{"compound": "NbS2H", "space_group": "R3m", "system": "freestanding sheet, layer count 1", "method": "r²SCAN+D3(BJ)", "electron affinity [eV]": 4.3}